DFT results

A freestanding sheet of PdTiMoS₆ (Cm) (2-layer-thick film) was studied in r²SCAN+rVV10, where its cleavage energy Ecl equals 0.45 J/m^2.
A freestanding sheet of silicon ditelluride (P3̄m1) (layer count 1) was studied in PBE+D3(BJ), where its cleavage energy Ecl equals 0.42 J/m^2.